Computed values

We ran LDA on HfCoSi2(001) (Cmcm) (t_film = 7.8 Å) (remark: doubtful: it includes the strain energy of another functional's geometry) and found that its surface energy per unit area is 1.93 J m-2.

We ran HSE06+D3(BJ) on a neutral S vacancy (site 2 of 4) in Ga5Al3Se4S4 (P3m1) (48-atom cell, from the pure elements) (remark: doubtful: it includes the strain energy of another functional's geometry) and found that its formation energy is 3.83 eV.

We ran HSE06 on neutral interstitial oxygen in Mg2RhIn3 (Pmma) (24-atom supercell, referenced to the pure elements) (remark: doubtful: it includes the strain energy of another functional's geometry) and found that its formation energy is -1.16 eV.

We ran r2SCAN+rVV10 on CaZn2GaAl(100) (Imm2) (t_film = 10.2 Å) (remark: doubtful: it includes the strain energy of another functional's geometry) and found that its surface energy per unit area is 1.29 J m-2.

We ran HSE06 on KTlAu2Te2(11-20) (P-3m1) (t_film = 11.6 Å) and found that its calculated band-gap energy is 1.41 eV.

When Tl2TiCl2Br4(001) (C2/m) (t_film = 11.7 Å) is calculated with HSE06, the calculated band-gap energy is 2.84 eV.

We ran HSE06 on Sc3GeS2(11-20) (P-3m1) (t_film = 7.4 Å) and found that its calculated band-gap energy is 0.00 eV.

We ran PET-OMat-S (machine-learned potential) on a neutral Y-on-Sn antisite in YPd5Sn (P4/mmm) (28-atom cell, from the pure elements) and found that its formation energy is 0.32 eV.

When Rb2LiIrH6 (P-3m1) is calculated with PBEsol, the CBM effective mass is 1.07 m_0.

We ran optB88-vdW on Fe3Al2B2(110) (Cmmm) (t_film = 11.4 Å) and found that its work function φ is 4.62 eV.

When tin substituting for germanium (site 2 of 3) in LaYRh2Ge4 (C2/m) (1 of 16 replaced) is calculated with r2SCAN, the average DOS within approximately ±0.4 eV of the Fermi level is 0.394 states/eV per atom.

When TaMoRh3Co3 (P-6m2) is calculated with HSE06, the average DOS within approximately ±0.4 eV of the Fermi level is 0.341 states/eV per atom, the spin polarisation near the Fermi level is -16.26 % and the maximum spin magnetic moment on a single atom is 1.937 μB.